Task: estimate the DD-RSH-CAM result for Li on the Y site in yttrium aluminum garnet (Y₃Al₅O₁₂).
Answer: emission bandwidth at 300 K for electron capture by a center of charge -1 0.83 eV

Q: What does r2SCAN+rVV10 give for a C atom (bonded to 3 H and C; C-C 1.53 Å) of intact adsorbed tBuNH2 on Ir(111)-(2×2)-O (θ = 1/4, fcc sites) (surface coverage 0.98 nm⁻²)?
A: The d_C-H is 1.09 angstrom and the height above the topmost non-hydrogen atom of the adsorbate-free surface is 3.4 angstrom.

Task: estimate the DD-r2SCAN result for C on O's site in bixbyite In2O3 (space group Ia-3) (net spin 1 μB at charge +3 and 0 μB at charge +2) (remark: it has rearranged away from the named sites; a lower state was found; one charge is never the lowest (negative U); the host also self-traps holes; from an extrapolated curve; such barriers missed their lab check, and real ones can be far lower).
Answer: Marcus hole-capture barrier, q = +2 0.24 eV

Q: What does HSE06 on r2SCAN geometries give for an O atom (bonded to 2 In and 1 Ga at 1.88 to 2.08 Å) in non-crystalline In-Ga oxide of metal composition In:Ga = 1:1 (no defects, quench #8) (remark: such values missed their lab check; a learned potential made the glass)?
A: The oxygen-17 quadrupolar coupling C_Q is 5.96 MHz.

Q: What does r2SCAN give for P on the Al site in AlSb (space group F4̄3m, cubic) (q = +1, spin S = 1/2)?
A: The distance of the phosphorus atom from its nominal lattice position is 0.01 angstrom.

Task: estimate the HSE06 result for the complex formed by the F interstitial and Hf on the Si site in alpha-quartz SiO₂ (space group P3₂21, trigonal) (spin-polarized, total moment 1 μB at charge state 0 and 0 μB at charge state -1, not the lowest-energy structure but a metastable one at charge state 0).
Answer: acceptor ionization energy (−1/0) 1.83 eV and (−1/0) CTL below the CBM 5.99 eV

Task: estimate the HSE06-D3(BJ)//r2SCAN+rVV10 result for the etch step (*Si)2(*SiCl)CCl → the surface without it + CCl2(g) (CCl2 leaving, with its neighbour's Cl; C in place of the reacting Si atom) on Cl-terminated Si(100)-(2×1) (one Cl per dimer atom) (1.18 nm² slab model) (remark: its electronic state is in doubt; its k-points omit Γ, so the gap may be too wide; the saddle covers only part of the step).
Answer: calculated energy gap E_g of the thin slab with its surface states at the transition state 0.37 eV

Q: What does r2SCAN give for Mg at the fcc Al Σ13 (510)[001] symmetric tilt boundary (solute on the Al site 2.5 Å away from the interface plane, boundary area of 1.22 nm² per solute atom) (remark: this method missed its lab check)?
A: The dopant or impurity segregation energy, bulk Al substitutional site as zero (negative if trapped) is -0.08 eV.

Q: What does optB88-vdW//rev-vdW-DF2 give for the surface reaction CH₃CH₂OH* → CH₃CHOH* + H* over Rh(111) in the presence of 1.9 adsorbed acac groups per nm² (1.57 nm² cell, acac: acetylacetonate) (remark: not checked against measurements)?
A: The surface reaction energy ΔE, each adsorbate in its own cell is 0.32 eV.

Task: estimate the r2SCAN result for a free-standing 1.76 nm thick (110) film of Os2Al3 (space group I4/mmm) (8 atomic layers, 300 K, current along [1-10]) (remark: not checked against measurements).
Answer: ballistic-limit G/W (chemical potential shift Δμ = -0.2 eV) 14.9 G₀/nm, ballistic-limit G/W (chemical potential shift Δμ = -0.1 eV) 13.5 G₀/nm, ballistic-limit G/W (chemical potential shift Δμ = +0.1 eV) 9.74 G₀/nm and ballistic-limit G/W (chemical potential shift Δμ = +0.2 eV) 8.47 G₀/nm

Q: What does ωB97M-V/SMD//B3LYP-D4 with 12 explicit outer waters give for [NiI(H₂O)₅]⁺(aq) + I⁻(aq) ⇌ [NiI₂(H₂O)₄](aq) + H₂O (remark: this method missed its lab check; the method's mean absolute error on like measurements is 2.5 log units)?
A: The log10 of the complex formation constant at 25 °C is -3.1 and the Δ_rG° at 25 °C is 17.5 kJ/mol.

Task: estimate the rev-vdW-DF2 result for the reaction Cu(dmap)2(g) + [Al(N(CH3)2)3]2(g) → Cu(s) + 2 Al(N(CH3)2)2(dmap)(g) + 2 CH3NCH2(g) + H2(g) (dmap: 1-dimethylamino-2-propoxide) (remark: this method missed its lab check, putting depositions too far uphill).
Answer: electronic energy change of the reaction, ΔE 0.26 eV, Gibbs reaction energy at 200 °C, all gases at 1 bar each -2.52 eV, Gibbs reaction energy at 300 °C, all gases at 1 bar each -3.02 eV and Gibbs reaction energy at 400 °C, all gases at 1 bar each -3.52 eV

Q: What does PBEsol ΔSCF on r2SCAN geometries give for B on Mg's site next to F on O's site in MgO (space group Fm-3m) (charge +2, atom: O with 1 B at 1.41 Å and 4 Mg at 2.19 to 2.24 Å, 1.4 Å from the defect) (remark: such values missed their lab check)?
A: The O 1s core-level binding energy shift from the defect-free crystal is 2.64 eV.

Q: What does r2SCAN give for RhSi (space group P213) (B20 structure, in tension along [100], other stresses relaxed)?
A: The minimum eigenvalue of the acoustic tensor at 5% tensile strain is 26.0 GPa.

Q: What does r2SCAN ΔSCF on r2SCAN+rVV10 geometries give for a P atom (bonded to 3 Cl, and to Al of the surface) of intact adsorbed PCl3 on clean α-Al₂O₃(0001) surface (surface coverage 0.73 nm⁻²) (remark: its lab check passed, but had no case like this; at best metastable, as a reacted form is lower; less sure, as electrons probably drifted into a level that the hole pulls down)?
A: The P 2p3/2 binding energy (referenced to the vacuum level of the adsorbate-free surface, calibrated to one measured line) is 139.46 eV.

Task: estimate the r2SCAN result for Si on the Hf site in HfZrO₄ (space group Pc, monoclinic) (spin-polarized, total moment 0 μB at charge state 0 and 1 μB at charge state -1, not the lowest-energy structure but a metastable one at charge state 0) (remark: such energies were too low in their lab check).
Answer: vertical excitation energy from the defect level to the CBM, initial charge state -1 2.39 eV

Q: What does r2SCAN+rVV10//rev-vdW-DF2 give for MoOBr₃* dissociation to MoBr₃* + O* over the hexagonal MoSi₂(101̄1) surface with Si termination (remark: the same calculation in rev-vdW-DF2 missed its lab check; the surface itself rearranges; further bonds break past the saddle)?
A: The E_a from the adsorbed reactant is 0.95 eV.

Q: What does rev-vdW-DF2 give for the band of the antisymmetric C-H stretch of CH3 bonded to Pt (2 modes per cell) at the reacting site after the step Pt(MeCp)Me3 → Pt(MeCp)Me2* + Me* on uncovered (110) face of molybdenum (A_cell = 1.1 nm²) (remark: other bonds also changed, which the equation doesn't show; the product may have lower forms)?
A: The d_avg of the bonds involved in the stretching mode is 1.102 angstrom.

Q: What does PBEsol ΔSCF on r2SCAN geometries give for the complex formed by P on the S site and C on the S site in molybdenite (MoS₂) (space group P6₃/mmc, hexagonal) (2H polytype, at the measured lattice, charge -1, atom: Mo with 1 C at 2.01 Å, 4 S at 2.38 to 2.39 Å and 1 P at 2.43 Å, 2.0 Å from the defect) (remark: such values missed their lab check, which had only other elements)?
A: The Mo 3d core-level binding energy shift from the defect-free crystal is -0.81 eV.

Task: estimate the r2SCAN result for Mg on In's site next to N on P's site in zinc-blende InP (space group F-43m) (charge -1, C3v symmetry, local vibrational mode: the highest of 4, mainly a stretch of Mg-N).
Answer: isotopic shift in harmonic frequency on replacing the defect's ¹⁴N with ¹⁵N -12.6 1/cm and ²⁴Mg → ²⁶Mg isotope shift of the harmonic frequency (defect Mg atom substituted) -2.5 1/cm

Task: estimate the r2SCAN result for an In atom (with a share of the trapped electrons; neighbours O at 2.17, 2.20, 2.26 and 2.29 Å; nearest metal Zn at 2.76 Å; 2.33 Å from the defect) at an O vacancy holding one H (charge -1; as H on metal; the missing O was bonded to 2 In and 2 Zn; nearest metals Zn at 1.9 Å, In at 2.1 Å, In at 2.3 Å, Zn at 2.7 Å and Zn at 3.2 Å) in non-crystalline In-Zn oxide of metal composition In:Zn = 1:2 (remark: not checked against measurements; a learned potential made the glass; it may ionize in a larger cell; metals trap two of the electrons, and in HSE06 such forms are almost never as stable as charge +1; without the cell's charged background, about 0.2 eV higher per unit of positive charge; with the core hole its sign may differ).
Answer: In 1s binding energy shift without final-state effects, relative to the In average in the defect-free film 0.17 eV and In 1s binding energy shift in the initial-state approximation, relative to the same atom without the defect -0.08 eV

Task: estimate the HSE06 on r2SCAN geometries result for wurtzite CdSe (P6₃mc) containing 1.1×10²¹ cm⁻³ of In on the Cd site (6.25% substitution) (regular array of uncharged dopant atoms, r2SCAN+rVV10-optimized cell of the undoped host, spin-orbit effects omitted) (remark: not checked against measurements).
Answer: change in energy on doping of the lowest level arising from the conduction band edge splitting -0.341 eV, Bloch spectral weight of the lowest-lying level of the split CB edge 89 %, ΔE_C on doping, 2nd-lowest sublevel of the split edge 0.837 eV and spectral weight of the second-lowest level of the split conduction band edge 10 %

Q: What does PBEsol on rescaled r2SCAN geometries give for the Cu_Co-C_i pair in Co (space group Fm3̄m, cubic) (cell with 108 lattice sites, defect–defect distance 3.95 Å, 1 bridging host atom, C 6-fold coordinated to Co) (remark: not checked against measurements)?
A: The binding energy E_b (positive values indicate an attractive interaction) is -0.019 eV.

Task: estimate the HSE06 result for the complex formed by the H interstitial and P on the Si site in hafnon (HfSiO₄) (charge -1, spin 1/2, about C1 symmetry, nucleus: O with 1 P at 1.73 Å and 2 Hf at 2.09 to 2.12 Å, 1.73 Å from the atom with the most spin) (remark: this charge is never the stable one).
Answer: smallest-magnitude principal value of the ¹⁷O hyperfine tensor -61.2 MHz, intermediate-magnitude principal value of the ¹⁷O hyperfine tensor -61.7 MHz, ¹⁷O HFC principal value A_ii (greatest in magnitude) -101 MHz and core contribution to the ¹⁷O Fermi contact term 9.56 MHz